{"formula": "Ti3GeO8", "sg": "P2/m", "xc": "MACE-MPA-0 (machine-learned potential)", "Voigt–Reuss–Hill shear modulus [GPa]": 104.5, "Hill-averaged Young's modulus [GPa]": 265.7, "ν (Hill average)": 0.272, "longitudinal wave speed cL in a polycrystal [km s⁻¹]": 8.548, "polycrystalline shear wave velocity [km s⁻¹]": 4.785, "Debye temperature ΘD from the average sound velocity [K]": 725.5}
{"formula": "CsCl-type AgSc", "xc": "DFT-r2SCAN", "second-order elastic constant C44 [GPa]": 48.33, "ν (Hill average)": 0.338, "longitudinal wave speed cL in a polycrystal [km s⁻¹]": 4.571, "polycrystalline shear wave velocity [km s⁻¹]": 2.264, "Debye temperature ΘD from the average sound velocity [K]": 279.0}
{"formula": "VLaLiAs2", "sg": "Pmmm", "xc": "DFT-PBEsol", "cell volume per atom [Å³ per atom]": 19.1}
{"formula": "ordered AlP0.25As0.75", "sg": "Pmm2", "xc": "DFT-PBEsol", "polycrystalline shear wave velocity [km s⁻¹]": 3.474, "Debye temperature ΘD from the average sound velocity [K]": 408.9}
{"formula": "SnCd2GeO6", "sg": "R3", "xc": "SevenNet-l3i5 (machine-learned potential)", "lowest zone-center optical phonon frequency (negative if imaginary) [1/cm]": 81.25}
{"formula": "Ga2AlInO6", "sg": "R3", "xc": "AM05", "cell volume per atom [Å³ per atom]": 10.2}
{"formula": "ordered TiSi0.5Ge0.5", "sg": "P-6m2", "case": "-2.4% biaxial strain in the (0001) plane, other dimensions held", "xc": "optB88-vdW", "Fermi-surface average of vF [10⁵ m/s]": 3.182, "strain energy [meV per atom]": 14.15, "average of the two in-plane principal stresses (tension taken as positive) [GPa]": -5.442}
{"formula": "AlCuCo", "sg": "Imma", "case": "at 4 GPa", "xc": "DFT-PBEsol", "a-axis length [angstrom]": 4.559, "unit-cell parameter b [angstrom]": 4.669, "c [angstrom]": 6.712, "crystal density [g/cc]": 6.948, "average nearest-neighbor distance [angstrom]": 2.440, "shortest bond length from Co to its first coordination sphere [angstrom]": 2.334}
{"formula": "GaAlCu2S4", "sg": "I-4", "case": "-3% biaxial strain in the (001) plane", "xc": "DFT (LDA)", "remark": "doubtful", "orientationally averaged effective hole mass (harmonic average) [m₀]": 0.440}
{"formula": "purple plague (AuAl2)", "sg": "Fm-3m", "case": "at 16 GPa", "xc": "MS2", "DOS within ~0.2 eV of EF [states/eV per atom]": 0.280, "Fermi-surface average of vF [10⁵ m/s]": 11.24}
{"formula": "ordered Sn0.2Si0.8C", "sg": "R3m", "case": "+3% uniaxial strain along [11-20]", "xc": "GFN1-xTB (tight binding)", "orientationally averaged effective hole mass (harmonic average) [m₀]": 1.126, "strain energy [meV per atom]": 10.78, "σ (uniaxial, tension positive) [GPa]": 9.751}
{"formula": "SnTi2Ba3O9", "sg": "Cmmm", "case": "+2.4% uniaxial strain along [100], other dimensions held", "xc": "r2SCAN+D3(BJ)-ATM", "remark": "doubtful", "orientationally averaged effective hole mass (harmonic average) [m₀]": 1.267}
{"formula": "ZnCO3", "sg": "R-3c", "case": "on the lattice of CdCO3", "xc": "DFT-PBE", "average nearest-neighbor distance [angstrom]": 1.517, "⟨dNN⟩ (Zn site, 6-fold coordination) [angstrom]": 2.332}
{"formula": "ordered W0.5Mo0.5N", "sg": "P-6m2", "case": "+1.2% biaxial strain in the (0001) plane", "xc": "DFT-PBEsol", "a-axis length [angstrom]": 2.866, "c [angstrom]": 22.57, "crystal density [g/cc]": 12.74, "average nearest-neighbor distance [angstrom]": 2.166, "shortest bond length from N to its first coordination sphere [angstrom]": 2.156, "longest N bond length in the first coordination shell [angstrom]": 2.191}
{"formula": "Ti2LaNaO6", "sg": "P4/mmm", "xc": "DFT-PBEsol", "formation energy from the elements [eV/atom]": -3.11}
{"formula": "Zn2MgSe3", "sg": "Imm2", "case": "+3% uniaxial strain along [001]", "xc": "DFT-r2SCAN", "orientationally averaged effective hole mass (harmonic average) [m₀]": 0.372, "strain energy [meV per atom]": 2.894, "σ (uniaxial, tension positive) [GPa]": 1.399}
{"formula": "LiZnPS4", "sg": "I-4", "case": "at 2 GPa", "xc": "HSE06@PBE", "calculated smallest valence-to-conduction band gap at the same k-point [eV]": 4.130}
{"formula": "GaInSbAs", "sg": "P3m1", "xc": "DFT-PBEsol", "DOS within ~0.2 eV of EF [states/eV per atom]": 0.118}
{"formula": "ReMoS3Se", "sg": "P-6m2", "xc": "PBE+D3(BJ)", "a-axis length [angstrom]": 3.138, "c [angstrom]": 24.69, "crystal density [g/cc]": 7.213, "average nearest-neighbor distance [angstrom]": 2.418, "shortest bond length from S to its first coordination sphere [angstrom]": 2.362, "longest S bond length in the first coordination shell [angstrom]": 2.399}
{"formula": "NbRb3O8", "sg": "I-42m", "xc": "DFT-PBE", "average electron effective mass [m₀]": 2.26}
{"formula": "wurtzite GaSb", "xc": "PET-OMat-S (machine-learned potential)", "cell volume per atom [Å³ per atom]": 30.0}
{"formula": "SnCSi2O8", "sg": "Pmmm", "xc": "DFT-PBE", "average electron effective mass [m₀]": 0.26}
{"formula": "Sn2Zn2P3As", "sg": "C2", "case": "+2% biaxial strain in the (010) plane", "xc": "DFT-PBEsol", "a-axis length [angstrom]": 12.98, "unit-cell parameter b [angstrom]": 5.549, "c [angstrom]": 5.794, "crystal density [g/cc]": 4.767, "average nearest-neighbor distance [angstrom]": 2.427, "shortest bond length from P to its first coordination sphere [angstrom]": 2.375}
{"formula": "ordered Na1.5Li1.5Bi", "sg": "P3m1", "xc": "PET-MAD-S 1.6 (machine-learned potential)", "Voigt–Reuss–Hill shear modulus [GPa]": 12.89, "Hill-averaged Young's modulus [GPa]": 31.54, "second-order elastic constant C11 [GPa]": 41.92, "second-order elastic constant C12 [GPa]": 16.20, "second-order elastic constant C13 [GPa]": 1.48, "second-order elastic constant C33 [GPa]": 49.52}